Cu2GeHgSTe3 [Cm, #8] was studied in r²SCAN+rVV10, where its atomic volume equals 25.9 Å³ per atom.
AgBO4Zn2 [I-42m, #121] was studied in r2SCAN meta-GGA, where its atomic volume equals 10.4 Å³ per atom.